Calculated properties

Within r2SCAN meta-GGA, K4TeO5 (I4) is found to have a density of 3.38 g/cm³, an energy above competing phases of -60 meV/atom and a cohesive energy of 3.59 eV/atom.